Calculated properties

Rb2AuBi [Cmcm]
functional: r2SCAN+rVV10
electron effective mass m_e* along the b direction: 0.25 m0
effective electron mass in the c direction: 0.25 m0
a-axis electron effective mass: 0.32 m0

ZnB2S4O16 [P21/c]
functional: hybrid DFT (HSE06)
calculated minimum vertical gap between the valence and conduction bands: 7.51 eV
calculated SOC-corrected band gap: 7.51 eV

Li3LaY2Te6 [#12]
functional: hybrid DFT (HSE06)
calculated energy band gap: 1.58 eV

DyP5 [#11]
functional: hybrid DFT (HSE06)
remark: 4f levels left out
calculated minimum vertical gap between the valence and conduction bands: 1.36 eV

CaMg11Ag [#12]
functional: DFT (r2SCAN)
imaginary dielectric function ε_2 (interband only) at 3 eV: 4.1
imaginary dielectric function ε_2 (interband only) at 5 eV: 1.1

ordered Ba1.5Ca0.5Pd [#12]
functional: r2SCAN+rVV10
DOS at E_F: 0.44 per eV per atom

Ag3O2(CO3)2 [P21/c]
functional: DFT (r2SCAN)
EFG V_zz (C): 2.63 ×10²¹ V/m²
η of the EFG at C: 0.17

Ra2AlAmO5 [#4]
functional: r2SCAN shifted to the HSE06 gap
refractive index n at 54° from [100] (λ = 589 nm): 1.93
refractive index for 589 nm light polarised parallel to the b-axis: 2.40
refractive index (589 nm, 27° from c): 2.42